Calculated properties

Sn2In6Ag2Au5Cu (space group Fmm2, no. 42) by PBEsol → mixing energy relative to Au3AgIn3Sn and Cu3AgIn3Sn in the Pmm2 structure 7.531 meV atom⁻¹
Cu5AuAg2In6Sn2 (space group Fmm2) by SG4 (remark: doubtful: it includes the strain energy of another functional's geometry) → mixing energy relative to Au3AgIn3Sn and Cu3AgIn3Sn in the Pmm2 structure 7.776 meV atom⁻¹